Simulation summary

[GGA-PBEsol] ZrSiO4 in Pmmm, at 5 GPa: theoretical bandgap energy = 1.5 eV [experiment: ZrSiO4 (phase not stated) at ambient pressure: band gap 6.5 eV (approximate)]
[GGA-PBE] BaSnF6 in R-3: theoretical bandgap energy = 5.7 eV
[r²SCAN+rVV10] rhombohedral GeSc2Te4 in R-3m, No. 166: theoretical bandgap energy = 0.0 eV
[GGA-PBEsol] orthorhombic ordered Hf0.75Ti0.25O2 in Cmmm, No. 65, in the unit cell of Hf3ZrO8: theoretical bandgap energy = 1.6 eV
[GGA-PBE] cuprite (Cu2O): theoretical bandgap energy = 0.5 eV [experiment: band gap 2.17 eV (cuprite)]
[HSE06 hybrid DFT] hexagonal LiTaF3 in P6_3/mmc, No. 194: theoretical bandgap energy = 0.0 eV
[LAK] orthorhombic K2BiNbO6 in Pmm2, No. 25, in the unit cell of K2TaNbO6: theoretical bandgap energy = 0.0 eV
[GGA-PBEsol] GaS, atomically thin sheet: theoretical bandgap energy = 2.6 eV